First-principles data

LDA gives Al$_{2}$NP(010) in Cm, #8 (3.5 Å thick film) an EA of 3.27 eV.
PBEsol gives CaHgBr$_{2}$(11$\bar{2}$0) in R$\bar{3}$m, #166 (8.3 Å thick film) an EA of 2.77 eV.
BEEF-vdW predicts that InBSb$_{2}$(11$\bar{2}$0) in P3m1, #156 (4.0 Å thick film) has an EA of 4.39 eV.
AM05 predicts that the (110) surface of Sr3CaS4 in P4/mmm (14.7 Å film) has an EA of 1.63 eV.
HSE06 predicts that CuInO$_{3}$(11$\bar{2}$0) in R3m, #160 (10.2 Å thick film) (remark: doubtful: the cells may differ in a second way, such as a distortion that only some of them made, so their differences needn't come from the stated change) has an EA of 5.37 eV.
HSE06 predicts that the (010) surface of Al3BP3As in Pmm2 (9.3 Å film) has an EA of 4.68 eV.
HSEsol predicts that Al$_{3}$PAs$_{2}$(10$\bar{1}$0) in P6$_{3}$mc, #186 (10.3 Å thick film) has an EA of 3.72 eV.
BEEF-vdW predicts that ordered AlP$_{0.5}$Sb$_{0.5}$(110) in I$\bar{4}$2d, #122 (6.2 Å thick film) has an EA of 5.15 eV.
r2SCAN+D4 predicts that a sheet of Bi2Sb3GaTe9 in Cm (2 layers) (remark: doubtful) has an EA of 4.79 eV.
HSE06 gives an isolated sheet of stannous sulfide in Cmc2$_{1}$, #36 (thickness 1 layer) an EA of 2.91 eV. Measurements on SnS (Pnma) find an electron affinity of 3.65 eV (single crystal, 300 K, XPS and IPES).
optPBE-vdW predicts that LiNbWO$_{6}$(100) in P$\bar{4}$2$_{1}$m, #113 (9.4 Å thick film) has an EA of 4.87 eV.
r2SCAN+rVV10 predicts that potassium azide(11$\bar{2}$0) in R$\bar{3}$m, #166 (6.2 Å thick film) has an EA of 0.64 eV.
HSE06 gives a slab model of the (110) surface of MgSbSe$_{2}$Br (thickness ≈ 11 Å, indices referred to the ordered cell, I substituted for the outermost Br) an EA of 3.96 eV.
r2SCAN predicts that wolframite-type scandium orthotantalate(110) (3.7 Å thick film) has an EA of 3.04 eV.
PBEsol predicts that the (001) surface of Sr2SiF8 in C2/m (4.4 Å film) has an EA of 1.55 eV.
PBEsol predicts that α-yttrium sulfofluoride(100) (9.3 Å thick film) has an EA of 3.58 eV.
LDA predicts that cesium tetrahydridoborate(001) in F$\bar{4}$3m, #216 (7.2 Å thick film) has an EA of 1.18 eV.
PBEsol gives a sheet of GaSe an EA of 3.66 eV.
r2SCAN predicts that tricalcium dinitride(11$\bar{2}$0) in P$\bar{3}$m1, #164 (7.7 Å thick film) has an EA of 1.91 eV.
r2SCAN predicts that SrSn$_{2}$Te$_{3}$(100) in Immm, #71 (9.1 Å thick film) has an EA of 3.10 eV.
WC predicts that the (010) surface of Pb3S2Se in P21/m (12.0 Å film) has an EA of 3.22 eV.
r2SCAN gives LaBrI$_{2}$(010) in P2$_{1}$/m, #11 (11.4 Å thick film) an EA of 3.71 eV.
PBEsol predicts that the (110) surface of BeGeSb2 in I-42d (4.1 Å film) has an EA of 4.48 eV.
HSE06 predicts that Ag$_{2}$SiTe$_{3}$(010) in P2$_{1}$/c, #14 (3.6 Å thick film) has an EA of 3.55 eV.
HSE06 predicts that the (010) surface of NaSnF2Br in P21/m (8.1 Å film) has an EA of 1.92 eV.
PBEsol+D3(BJ) gives AlSiP$_{3}$(100) in Pnma, #62 (8.8 Å thick film) (remark: doubtful: the cells may differ in a second way, such as a distortion that only some of them made, so their differences needn't come from the stated change) an EA of 4.38 eV.
r2SCAN+D3(BJ) gives an isolated sheet of ruthenium diselenide in C2/m, #12 (2 layers thick) an EA of 4.64 eV.
PBEsol predicts that ordered Cs$_{0.5}$Rb$_{0.5}$YSe$_{2}$(11$\bar{2}$0) in P$\bar{6}$m2, #187 (10.4 Å thick film) has an EA of 2.43 eV.
LDA predicts that ordered LiBa$_{0.5}$Ca$_{0.5}$P(11$\bar{2}$0) in P$\bar{3}$m1, #164 (6.6 Å thick film) has an EA of 2.32 eV.
BEEF-vdW predicts that BaRhBiO$_{6}$(11$\bar{2}$0) in P312, #149 (10.8 Å thick film) has an EA of 6.17 eV.
HISS gives the (110) surface of Cd2OSe in I-42d (5.9 Å film) an EA of 4.00 eV.
r2SCAN+D3(BJ) predicts that Mg$_{6}$S$_{5}$Se(010) in C2/m, #12 (16.6 Å thick film) has an EA of 2.98 eV.